According to r2SCAN, an O atom (bonded to 4 In; 3.36 Å from the defect) at interstitial H (charge -1; as a hydroxyl; nearest metals Zn at 2.3 Å, In at 2.4 Å, Zn at 2.4 Å, Zn at 2.5 Å and Zn at 2.8 Å) in amorphous InGaZnO4 (remark: not checked against measurements; a learned potential made the glass; it may ionize in a larger cell; metals trap two of the electrons, and in HSE06 such forms are almost never as stable as charge +1; includes a lasting rearrangement of the glass; without the cell's charged background, about 0.2 eV higher per unit of positive charge; with the core hole its sign may differ) has an initial-state O 1s binding-energy shift (relative to its element's mean in the defect-free film) of -0.14 eV and an initial-state O 1s binding-energy shift (relative to the same atom without the defect) of 0.22 eV.